Simulation summary

NH$_3$ on Si-terminated TiSi(210) (b < c < a setting) by RPBE//rev-vdW-DF2 (remark: the same calculation in rev-vdW-DF2 missed its lab check) => surface binding energy of the adsorbate, E$_b$ (negative if bound) -0.77 eV
SiBr$_4$/Mo$_3$Si(110) (Si-terminated) by RPBE//rev-vdW-DF2 (remark: the same calculation in rev-vdW-DF2 missed its lab check) => surface binding energy of the adsorbate, E$_b$ (negative if bound) 0.42 eV, reaction energy to form it from the gases HBr, SiH$_4$ and H$_2$ -2.22 eV
H$_2$* on CoSi$_2$(111) (Si-terminated) with 8.1 Cl per nm² pre-adsorbed, 1.12 nm² surface supercell by RPBE//rev-vdW-DF2 (remark: the same calculation in rev-vdW-DF2 missed its lab check on clean surfaces; the surface itself rearranges) => surface binding energy of the adsorbate, E$_b$ (negative if bound) 0.00 eV, ΔE$_{ads}$ relative to the clean surface (positive = weaker adsorption) -0.01 eV
RuCp2 adsorbed on fluorinated β-Ga2O3(010), with 2.9 terminal F and 8.7 bridging F per nm², molecular adsorbate, areal density 0.73 nm⁻² by r2SCAN+rVV10 (remark: not checked against measurements; the surface is metastable, as it has a lower form; a bond of the surface opens) => adsorption energy, negative when adsorption is favourable -1.59 eV
Ir(acac)3 adsorbed on bare Ir(111), molecular adsorbate, areal density 0.63 nm⁻² by vdW-DF2 (remark: the same calculation in r2SCAN+rVV10 missed its lab check) => adsorption energy, negative when adsorption is favourable 0.34 eV
InMe3 adsorbed on amorphous HfO2 with 6.7 F per nm², molecular adsorbate, areal density 0.84 nm⁻² by r2SCAN+rVV10 (remark: not checked against measurements; one small patch, and a learned potential made the glass; the surface is metastable, as it has a lower form) => adsorption energy, negative when adsorption is favourable -1.30 eV
SiHMe3 adsorbed on α-cristobalite SiO2(101) with 4.9 single silanols per nm², molecular adsorbate, areal density 0.61 nm⁻² by rev-vdW-DF2//r2SCAN+rVV10 (remark: the same calculation in r2SCAN+rVV10 missed its lab check) => adsorption energy, negative when adsorption is favourable -0.38 eV
adsorbed Al(acac)(CH$_3$)$_2$ on rhodium (111), acac: acetylacetonate by optB88-vdW//rev-vdW-DF2 (remark: the same calculation in rev-vdW-DF2 missed its lab check; a bond is so stretched that an adsorbate may be little more than its pieces; some starts fell apart, so it may be short-lived) => surface binding energy of the adsorbate, E$_b$ (negative if bound) -2.07 eV, formation energy taking Al(s), CH$_4$(g), H$_2$O(g) and H$_2$(g) as the reference states 2.24 eV
GaMe3 adsorbed on Ru(0001), with a quarter layer of O in hcp hollows (2×2), coverage 0.99 per nm², intact by rev-vdW-DF2 (remark: not checked against measurements; at best metastable, as a reacted form is lower in r2SCAN+rVV10) => adsorption energy, negative when adsorption is favourable -0.99 eV
SiI$_3$CH$_2$CHCH$_2$(ads) on IrSi(011) (b < a < c setting) with outermost Si layer by optB88-vdW//rev-vdW-DF2 (remark: the same calculation in rev-vdW-DF2 missed its lab check) => surface binding energy of the adsorbate, E$_b$ (negative if bound) -1.49 eV, formation energy with CH$_4$(g), SiH$_4$(g), HI(g) and H$_2$(g) as reference species -0.78 eV
WOCl$_4$ bound to hydroxylated α-Al$_2$O$_3$(0001), areal density of bridging OH 15.3/nm², molecular adsorbate, areal density 0.73 nm⁻² by HSE06-D3//r2SCAN+rVV10 (remark: not checked against measurements; a bond of the surface opens) => adsorption energy, negative when adsorption is favourable -1.31 eV
Mo(CH2CHCH2)Cp(CO)2 adsorbed on Mo(110) precovered with 11.4 H per nm², 1.75 nm² surface supercell by rev-vdW-DF2 (remark: this method missed its lab check on clean surfaces; an adsorbed state may be short-lived) => surface binding energy of the adsorbate, E$_b$ (negative if bound) -3.38 eV